First-principles data

## clean α-Al₂O₃(0001) surface, F atom (bonded to Ta, and to Al of the surface; one of 3 alike) of intact adsorbed TaF5, coverage 0.73 per nm²
r2SCAN+rVV10 results
d(F–Ta): 2.17 Å
F(adsorbate)-Al(surface) bond distance: 1.78 Å
z coordinate relative to the highest non-hydrogen atom of the slab without adsorbate: 2.0 Å